DFT (PBEsol) run on Li3Ag5O4 (C2/m) finished: formation enthalpy = -0.70 eV per atom
DFT (PBE) run on ordered Cd0.625Mg0.375Te (Cm) finished: formation enthalpy = -0.61 eV per atom
rev-vdW-DF2 run on Ti2PtNiSi2 (Pmn21) (remark: doubtful: it includes the strain energy of another functional's geometry) finished: formation enthalpy = -0.92 eV per atom
r2SCAN meta-GGA run on WMoO5 (I4mm) (remark: doubtful: it includes the strain energy of another functional's geometry) finished: formation enthalpy = -1.97 eV per atom
revPBE run on La8N4Te3Se3 (Pm) (remark: doubtful: it includes the strain energy of another functional's geometry) finished: formation enthalpy = -1.71 eV per atom
r2SCAN+rVV10 run on MgCdPb2O4 (Pm) (remark: doubtful: it includes the strain energy of another functional's geometry) finished: formation enthalpy = -1.59 eV per atom
PBE+D3(BJ) run on BiCl3 (P-3) finished: formation enthalpy = -1.09 eV per atom [expt.: BiCl3 (phase not stated): formation enthalpy -379.1 kJ/mol, or -0.9823 eV/atom (298 K)]
r2SCAN meta-GGA run on Au7Pd3Sn2Bi3 (P3m1) (remark: doubtful: it includes the strain energy of another functional's geometry) finished: formation enthalpy = -0.05 eV per atom
rSCAN run on WCrN (P4/nmm) (remark: doubtful: it includes the strain energy of another functional's geometry) finished: formation enthalpy = -0.17 eV per atom
DFT (PBE) run on HfTi2TaSi4 (Pmmm) finished: formation enthalpy = -0.42 eV per atom
PBE+U run on BaVCr2O7 (Pmmn) finished: formation enthalpy = -2.34 eV per atom
SevenNet-l3i5 (machine-learned potential) run on OsFe3B8 (Amm2) finished: formation enthalpy = -0.23 eV per atom